Calculated properties

With HSE06, we obtain for Sc2Nb2Fe2SiGe3 (Cm) (+1.5% biaxial strain in the (100) plane, other dimensions held) a density of states N(E) averaged over approximately EF ± 0.2 eV of 0.440 states/eV per atom, a strain-induced change in total energy of 7.485 meV/atom and a ⟨σ∥⟩ (tension positive) of 4.936 GPa.